DFT results

According to HSE06 with spin–orbit coupling, conduction electrons in Ag₂Zn₂TeO₆ (C2/m, no. 12) has a S at carrier concentration 1e+18 cm⁻³ and T = 900 K of -529 μV/K, a S at carrier concentration 1e+19 cm⁻³ and T = 900 K of -332 μV/K and a S at carrier concentration 1e+20 cm⁻³ and T = 900 K of -152 μV/K.